HSE predicts that monoclinic Bi₂Ge₃Se₆ (space group Cm, #8) has a computed least direct gap of 0.85 eV. linear response in r2SCAN gives Ti2Nb2C3N (space group R-3m) (spin-orbit: if heavy) an electron-phonon coupling λ of 0.69. HSE gives hexagonal YTa₃S₆ (space group P6₃22, #182) a computed band gap of 0.90 eV. r2SCAN+U+rVV10 predicts that orthorhombic CaCuO₂ (space group Cmcm, #63) has a volume of 12.3 Å³ per atom. QSGW gives zincblende RuC a computed band gap of 1.03 eV. r²SCAN gives Ra4Ba4PtHf7O24 (space group P-3m1) a computed least direct gap of 3.15 eV and a computed band gap with spin-orbit coupling of 3.06 eV. r²SCAN gives tetragonal Au₂In₃Ga (space group P4̄m2, #115) a volume of 22.6 Å³ per atom. r2SCAN+rVV10 predicts that the (310) surface of Hg4Sn23 (space group I-43m) (remark: may be polar) has a surface energy of 0.71 J/m².